Calculated properties

hybrid DFT (HSE06) run on 3C-carborundum (F-43m, #216), point defect Ni_Si, 3C polytype, charge +1, spin 1/2, about C3v symmetry, nucleus: C with 4 Si at 1.88 to 1.89 Å, 4.72 Å from the atom with the most spin, mean of 3 alike finished: ¹³C isotropic hyperfine parameter a_iso = 9.38 MHz, ¹³C anisotropic hyperfine parameter b (A∥ = a + 2b) = 2.65 MHz, Voronoi spin population of the atom = 0.023 electrons, local s-channel spin population (PAW-sphere projection) = 0.002 electrons, p-projected spin magnetization within the atom's PAW sphere = 0.013 electrons
DD-PBE0 on HSE06 geometries run on carbon (C) (Fd-3m, #227), point defect Fe_C, charge +1, spin 1/2, about D2d symmetry, nucleus: C with 3 C at 1.51 Å and 1 Fe at 1.75 Å, 1.75 Å from the atom with the most spin, mean of 4 alike finished: ¹³C isotropic hyperfine parameter a_iso = -21.3 MHz, ¹³C anisotropic hyperfine parameter b (A∥ = a + 2b) = -2.55 MHz, Voronoi spin population of the atom = -0.040 electrons